{"compound": "α-quartz SiO2", "space_group": "P3221", "system": "As on Si's site next to interstitial O, charge -1, C1 symmetry", "method": "RPBE at r²SCAN's lattice", "O–Si bond length at the defect (72-site supercell, single k-point) [Å]": 1.698}